Simulation summary

At the DFT (PBEsol) level, monoclinic Ga3Al2P3Se3 (space group Pm, monoclinic) shows a reciprocal of the direction-averaged inverse hole effective mass of 0.597 m_0, an arithmetic mean of the Voigt and Reuss shear moduli of 32.14 GPa, an isotropic Young's modulus in the Voigt–Reuss–Hill (VRH) scheme of 81.08 GPa, a highest Gamma-point phonon wavenumber of the calculated cell of 439.2 cm⁻¹, a Ga5P3Se3–Al5P3Se3 mixing energy (Pmm2 endmembers as reference) of -2.793 meV/atom and a νH of 0.261.

According to DFT (PBEsol), tetragonal RhW4 (space group I4/m, tetragonal) has a K0 of 308 GPa.